compound & space group & case & method & remark & result \\
\hline
CuAl$_{2}$ & I4/mcm, tetragonal & (V$_{\mathrm{Al}}$–F$_{\mathrm{i}}$) defect complex & RPBE + defect scattering theory & not checked against measurements & Tr(Δρ$_{0}$)/(3c) (c → 0) 10.8 μΩ cm per at.% \\
Al$_{5}$W & P6$_{3}$22, hexagonal & (V$_{\mathrm{Al}}$–C$_{\mathrm{i}}$) defect complex, vacant Al site, Wyckoff position 2d & LAK + defect scattering theory & not checked against measurements; only the initial slope, as a whole at.% may add far less & Tr(Δρ$_{0}$)/(3c) (c → 0) 50.2 μΩ cm per at.% \\
Al & Fm-3m & interstitial F next to a vacancy of Al & r2SCAN + defect scattering theory & - & residual resistivity per atomic percent in the dilute limit 3.71 μΩ cm per at.% \\
Al$_{3}$Zr & Pm$\bar{3}$m, cubic & (V$_{\mathrm{Zr}}$–C$_{\mathrm{i}}$) defect complex & LAK + defect scattering theory & not checked against measurements & residual resistivity per atomic percent in the dilute limit 19.2 μΩ cm per at.% \\